1. holmium tin selenide (Ho4SnSe3) (space group I4/mmm): r2SCAN+rVV10 shear elastic modulus 49 GPa, Young's modulus 122 GPa